DFT results

Co9 Cu2 Ir15 Ru10 (space group P3, #143), dopants on mutually distant sites by PBEsol => electronic density of states near the Fermi level (within about 0.4 eV) 1.099 states/eV per atom, spin polarization around the Fermi energy -3.38 %, net spin magnetic moment per cell 11.79 μB, largest atomic spin magnetic moment 1.415 μB, pair interaction energy E_int (negative values indicate attraction) 0.024 eV
orthorhombic FeSi2, substitutional cobalt impurity at the iron site (site 2 of 2), substituted fraction x = 1/8 by GAM (remark: doubtful) => net spin magnetic moment per cell 0.230 μB, largest atomic spin magnetic moment 0.079 μB
CuPbF6 (space group R-3) by PBEsol => electronic density of states near the Fermi level (within about 0.2 eV) 0.321 states/eV per atom, spin polarization around the Fermi energy -99.54 %, largest atomic spin magnetic moment 0.779 μB
Ag3 Ba2 Ge4 Li1 (space group P-4m2, #115) by PBEsol => enthalpy of formation -0.34 eV/atom
Rb2HOCl (space group P21/m), (010) surface, 4.4 Å film by LDA => EA 1.04 eV
(001)-oriented Sn1 Te4 Y2 surface (space group C2/m, #12), 13.5 Å thick layer by PBEsol => EA 4.49 eV
Hf3Co2Au3 (space group P-62m) by PBEsol => mean atomic volume 16.5 Å³ per atom
Mg3 Ni5 O8 (space group R-3m, #166), substitutional platinum impurity at the nickel site (site 1 of 3), substituted fraction x = 1/10 by r2SCAN (remark: not the ground state) => net spin magnetic moment per cell 18 μB, largest atomic spin magnetic moment 1.692 μB
Al1 Co1 Nb1 (space group Pnma, #62) by PBEsol => compression modulus 175 GPa
(11-20)-oriented Br6 Hg2 K1 Na1 surface (space group R-3, #148), 10.7 Å thick layer by r2SCAN (remark: doubtful: the cells may differ in a second way, such as a distortion that only some of them made, so their differences needn't come from the stated change) => surface energy γ 0.09 J/m2
As1 Nb1 P2 Ta2 (space group Amm2, #38) by PET-MAD-S 1.6 (machine-learned potential) => compression modulus 170 GPa
chalcopyrite CuAlSe2 (space group I-42d), Ag substituting for Al, 1 in 8 by r2SCAN+D3(BJ)-ATM (remark: doubtful) => net spin magnetic moment per cell 0.285 μB, largest atomic spin magnetic moment 0.018 μB
Mo1 Si1 Ta1 (space group Pnma, #62) by r2SCAN => electronic density of states near the Fermi level (within about 0.4 eV) 0.624 states/eV per atom
B2 IrAl, substitutional zinc impurity at the iridium site, substituted fraction x = 1/16 by PET-OMAD-S (machine-learned potential) => substitution energy 1.72 eV
As1 Ga3 P2 (space group P3m1, #156), neutral arsenic on the gallium site (site 4 of 6), 48-atom supercell by HSE06 => calculated largest gap near E_F 0.519 eV, calculated energy of the lowest unoccupied state relative to the highest occupied state 0.519 eV
As5 In8 Sb3 (space group Pm, #6), substitutional gallium impurity at the indium site (site 8 of 8), substituted fraction x = 1/16 by r2SCANh => calculated energy of the lowest unoccupied state relative to the highest occupied state 0.000 eV
GaAlS3 (space group Cmc21), neutral Al vacancy, 30-atom cell by r2SCAN+D3(BJ) => net spin magnetic moment per cell 2.996 μB, largest atomic spin magnetic moment 0.493 μB
Hf1 Se10 Zr4 (space group C2/m, #12), freestanding sheet, 2-layer-thick film by r2SCAN+D3(BJ)-ATM => energy of cleavage 0.30 J/m2
ZrTaSi (space group I4/mmm) by HSE06 (remark: doubtful: it includes the strain energy of another functional's geometry) => enthalpy of formation -0.81 eV/atom
Sr2ZnPAs (space group Cmc21), (100) surface, 4.2 Å film by GAM => valence band maximum below the vacuum level 2.86 eV
Ba1 La3, (11-20)-oriented slab, thickness ~11 Å, Eu replacing the outermost Ba atoms by PBEsol => total magnetic moment per atom 0.64 μB per atom
Co1 Fe3 Ni3 (space group R3m, #160) by MEAM (force field) => mean atomic volume 11.4 Å³ per atom
Sb6S4Se2Te3 (space group Cm), sheet, 2 layers by HSE12s => calculated energy gap 0.64 eV
Zr3InC (space group Cmcm), Ga substituting for In, 1 in 6 by WC => electronic density of states near the Fermi level (within about 0.4 eV) 0.687 states/eV per atom